orthorhombic ordered Sc<sub>0.5</sub>In<sub>0.5</sub>N (space group Pmmm) by r2SCAN → Voigt–Reuss–Hill shear modulus 125.0 GPa, Hill Young's modulus E<sub>H</sub> 310.1 GPa, VRH Poisson's ratio 0.240, longitudinal acoustic velocity (polycrystalline average) 7.526 km s⁻¹, isotropic aggregate V<sub>S</sub> 4.401 km s⁻¹
RbNaCdF6 (space group P312) by SCAN+rVV10 → D(E) averaged from about 0.2 eV below to about 0.2 eV above E<sub>F</sub> 1.208 states/eV per atom
orthorhombic MgSr<sub>2</sub>Sb<sub>2</sub> (space group Cmc2<sub>1</sub>), uniaxial strain ∥ [001]: -0.8% by AM05 → volume per atom 33 Å³ per atom
trigonal Mg<sub>2</sub>CaSb<sub>2</sub> (space group P-3m1) by PET-OMAD-S (machine-learned potential) → formation energy from the elements -0.7 eV per atom
tetragonal cadmium aluminate (space group P-42m) by B3LYP → computed minimum vertical band gap 4.393 eV, Voigt–Reuss–Hill shear modulus 45.85 GPa, Hill Young's modulus E<sub>H</sub> 120.9 GPa, elastic tensor component C<sub>11</sub> 146.6 GPa, elastic tensor component C<sub>12</sub> 107.5 GPa, elastic tensor component C<sub>13</sub> 77.44 GPa
rhombohedral ordered SnS<sub>0.25</sub>Se<sub>0.75</sub> (space group R-3m), uniaxial strain ∥ [1-100]: -1.2% by HSE06 → volume per atom 26 Å³ per atom
monoclinic ordered CaGeTe<sub>0.5</sub>Se<sub>1.5</sub> (space group Pm) by HSE06 → computed band-gap energy 1.9 eV
hexagonal CaLiAs (space group P-6m2) by LDA → bulk modulus 49 GPa
half-Heusler BiPtEr, -2% (001) biaxial strain by PBEsol → crystal density 13.16 g/cm3, avg. NN distance r<sub>NN</sub> 2.862 Å, smallest first-neighbour distance of erbium 2.862 Å, maximum first-shell bond length around erbium 2.862 Å, strain along the (001) plane normal 1.880 %
trigonal ordered ZnS<sub>0.5</sub>Te<sub>0.5</sub> (space group P3m1), +2.4% (11-20) biaxial strain by Stillinger-Weber (force field) → volume per atom 25 Å³ per atom
monoclinic GaLu<sub>3</sub>SiGe<sub>3</sub>O<sub>14</sub> (space group C2/m) by PBEsol → formation energy from the elements -2.6 eV per atom
rhombohedral ordered Hg<sub>0.4</sub>Zn<sub>0.6</sub>S<sub>0.4</sub>Te<sub>0.6</sub> (space group R3m), +1% biaxial (10-10) strain at constant perpendicular cell length by r2SCAN+rVV10 → strain energy 2.077 meV per atom, avg. in-plane stress (+ = tension) 1.217 GPa
monoclinic ordered In<sub>0.4</sub>Sc<sub>0.6</sub>N (space group C2/m) by PBEsol → formation energy from the elements -1.1 eV per atom
B2 RuV (space group Pm-3m) by PBEsol+DMFT → largest persistent d-electron local moment in the paramagnet 0.447 Bohr magnetons, maximum instantaneous local moment of a d shell 1.890 Bohr magnetons, quasiparticle mass enhancement 1/Z 1.379
ZrPd3 (space group Pm-3m), on the lattice of TiPd3 by PBEsol → lowest zone-centre optic mode frequency (negative when imaginary) 170.6 cm^-1, electron-phonon coupling parameter 0.067, mean free path of electrons at 300 K 69.86 nm
tetragonal Zr<sub>3</sub>Ca<sub>4</sub>O<sub>10</sub> (space group I4/mmm) by r2SCAN+rVV10 → hole effective mass (harmonic mean over directions) 1.407 m0
hexagonal bismuth selenobromide (space group P6<sub>3</sub>mc), +2.25% (0001) biaxial strain by rVV10 → lowest zone-centre optic mode frequency (negative when imaginary) 21.47 cm^-1
Al3Ga5Si4O20 (space group P1) by r2SCAN → low-frequency dielectric constant 8
cubic InIr<sub>2</sub>Mg (space group Fm-3m) by r2SCAN → bulk modulus 185 GPa
hexagonal AgLaAs (space group P6<sub>3</sub>/mmc) by PET-MAD-S 1.6 (machine-learned potential) → volume per atom 24 Å³ per atom
tetragonal AgAu<sub>5</sub> (space group P4/mmm) by r2SCAN → lowest zone-centre optic mode frequency (negative when imaginary) 34.69 cm^-1
tetragonal Lu<sub>2</sub>Ba<sub>3</sub>Se<sub>6</sub> (space group I4/mmm) by MACE-MPA-0 (machine-learned potential) → elastic tensor component C<sub>44</sub> 6.02 GPa, VRH Poisson's ratio 0.382, longitudinal acoustic velocity (polycrystalline average) 3.148 km s⁻¹, isotropic aggregate V<sub>S</sub> 1.374 km s⁻¹, Debye temperature Θ<sub>D</sub> from the average sound velocity 143.2 K
tetragonal Al<sub>2</sub>Ag<sub>2</sub>La (space group I4/mmm), +1.5% (110) biaxial strain by r2SCAN → lowest zone-centre optic mode frequency (negative when imaginary) 60.28 cm^-1
rhombohedral ZnPb<sub>4</sub>S<sub>4</sub>Se (space group R3m) by PBEsol → computed band-gap energy 0.7 eV
tetragonal ordered Cs<sub>0.5</sub>K<sub>0.5</sub>MgSb<sub>0.25</sub>As<sub>0.75</sub> (space group I4mm), -0.75% (001) biaxial strain by r2SCAN → strain energy 0.591 meV per atom, avg. in-plane stress (+ = tension) -0.411 GPa
hexagonal Cu<sub>3</sub>Ni<sub>2</sub>Zr (space group P6/mmm), in the ZrNi<sub>2</sub>Zn<sub>3</sub> lattice by r2SCAN → magnetization M 0.0 Bohr magnetons per atom
LiBeP (space group R-3m) by GW (G0W0 from PBEsol) → computed band-gap energy 1.8 eV
cubic Co<sub>3</sub>Cr (space group Pm-3m) by PBEsol+DMFT → largest persistent d-electron local moment in the paramagnet 0.576 Bohr magnetons, maximum instantaneous local moment of a d shell 2.115 Bohr magnetons, quasiparticle mass enhancement 1/Z 1.581
Pt5Au (space group P4/mmm), -1.2% biaxial strain in the (001) plane by HSE06 → lowest zone-centre optic mode frequency (negative when imaginary) 37.15 cm^-1
TiP2O6F2 (space group P-3m1), -0.75% biaxial strain in the (0001) plane by optB88-vdW (remark: doubtful: it relaxed to a cell whose proportions differ from the given one's by over 8%) → strain energy 1.060 meV per atom, avg. in-plane stress (+ = tension) -1.877 GPa
tetragonal SnCa<sub>4</sub>P (space group P4/mmm) by LDA → volume per atom 29 Å³ per atom
monoclinic K<sub>2</sub>H<sub>2</sub>Se (space group C2/c) by LDA (remark: without LO-TO splitting) → ω<sub>max</sub>(Γ) 4045 cm^-1